First-principles data

At the HSE06 ΔSCF on r2SCAN geometries level, an In atom (with a share of the trapped electrons; neighbours O at 2.13, 2.15 and 2.18 Å; nearest metal Ga at 2.95 Å; 4.61 Å from the defect) at interstitial H (charge -1; as a hydroxyl; nearest metals Ga at 2.2 Å, Ga at 2.5 Å, Ga at 2.7 Å, Zn at 2.8 Å and In at 3.0 Å) in amorphous InGaZnO4 (a-InGaZnO4) (remark: not checked against measurements; a learned potential made the glass; metals trap two of the electrons, and in HSE06 such forms are almost never as stable as charge +1; includes a lasting rearrangement of the glass; without the cell's charged background, about 0.2 eV higher per unit of positive charge) shows an indium 3d core-level binding energy minus its mean value in the film without defects of -0.37 eV.